[r²SCAN on r²SCAN+rVV10 geometries] amorphous TeO2, reaction Te-O + H2O → Te-OH + H-O of one molecule with one Te-O bond, at one 2.11 Å bond picked for a low transition state, with the attacked Te bonded to 4 O, and the leaving O to 2 Te at an angle of 125° to the bond (remark: not checked against measurements; a learned potential made the glass): pre-reactive complex energy relative to the separated reactants (free molecule and empty glass) = -0.29 eV
[TASK on r²SCAN geometries] 3C-SiC (F-43m) with Pb on 3.12% of the C sites (1.5×10²¹ cm⁻³), periodic array of neutral dopants, at the undoped r2SCAN lattice, no spin-orbit coupling (remark: not checked against measurements; the valence band edge is ill-defined): calculated mean energy of the second-lowest impurity band in the gap relative to the VBM = 1.08 eV, calculated minimum energy of the second-lowest defect band within the gap, measured from the valence-band edge = 0.93 eV, calculated E_top(second-lowest impurity band, in gap) − E_VBM = 1.30 eV, filling fraction of the second-lowest in-gap impurity band = 100 %, localisation on Pb of the next-to-lowest impurity band in the gap = 32 %, share on Pb's neighbours of the second-lowest impurity band in the gap = 20 %
[r²SCAN on HSE06 geometries] cubic diamond (carbon), complex formed by a substitutional nitrogen impurity and a substitutional germanium impurity, charge 0, spin 1/2, about Cs symmetry, nucleus: C with 4 C at 1.54 to 1.55 Å, 2.52 Å from the atom with the most spin, mean of 2 alike: net unpaired spin inside the atomic Voronoi polyhedron = 0.010 electrons
[r²SCAN+rVV10] a free-standing (100) film of 6 cation layers cut from rutile (P42/mnm) SnO2, 2×1 cell, with 2 × (O replaced by 2 F) on each face per 30 Å² cell (remark: not checked against measurements; the k-mesh can miss a band edge): IP (average of both sides) = 9.90 eV, electron affinity χ (two-surface average) = 7.66 eV, calculated bandgap (counting any surface states) = 2.24 eV
[r2SCAN] AlTi2C in P63/mmc, hexagonal, N bound to the Ti vacancy, N coordinated by 2 Al and 2 Ti, one Al atom displaced from its own site onto the Ti sublattice: closest N-Al contact = 1.95 Å, closest N-Ti contact = 2.05 Å, N offset from the closest perfect-lattice Al position (a vacancy) = 1.67 Å
[r²SCAN+rVV10] bare (0001)-oriented β-Si3N4 surface, N atom (bonded to 2 C and Ti, and to Si of the surface; one of 3 alike) of intact adsorbed Ti(NMe2)4, adsorbed at an areal density of 0.67/nm² (remark: the surface is metastable, as it has a lower form; at best metastable, as a reacted form is lower): bond length d(N-C) = 1.48 Å, bond length d(N-Ti) = 2.15 Å, N–Si(surf) bond length = 1.86 Å, vertical position with respect to the top non-H surface atom prior to adsorption = 1.5 Å
[r2SCAN] Ca-doped tetragonal (P42/nmc) ZrO2 with Ca on 6.25% of cation sites and compensating vacancies on 3.12% of O sites, in-plane lattice fixed to the polar phase's (001) plane at 0% biaxial strain, most stable orientation of this phase, one Zr30Ca2O62 special quasirandom structure (remark: not checked against measurements; the tetragonal cell is distorted, and is tetragonal only on average): shortest pseudocubic lattice parameter = 5.101 Å, length of the middle pseudocubic axis = 5.151 Å, largest pseudocubic lattice parameter = 5.239 Å
[collision-limit rate theory on PBE0-D3(BJ)//ωB97X-D3(BJ)] ligand redistribution Si(OCH3)4(g) + AlCl3(g) → SiCl(OCH3)3(g) + Al(CH3O)Cl2(g) (remark: not checked against measurements; no saddle was found, and the real rate may be far lower; the pair may be trapped as a complex): upper bound on log10 k_HPL at 100 °C (k in cm³/molecule/s) = -12.0, upper bound on log10 k_HPL at 200 °C (k in cm³/molecule/s) = -11.2, upper bound on log10 k_HPL at 300 °C (k in cm³/molecule/s) = -10.7, upper bound on log10 k_HPL at 400 °C (k in cm³/molecule/s) = -10.4